Computed values

VSi₂ (vanadium silicide) (space group No. 139) / r2SCAN / density: 4.72 g cm⁻³ / energy relative to competing phases: 74 meV/atom / energy of cohesion: 5.06 eV atom⁻¹ / electronic density of states at the Fermi level N(EF): 0.38 per eV per atom [measured: VSi2 (C40, P6222): density = 4.71 g/cm³ (calculated from X-ray cell)]
Rb₂LiYF₆ (rubidium lithium yttrium fluoride) (space group No. 225) / HSE06 / magnetic moment: 0.0 μB per atom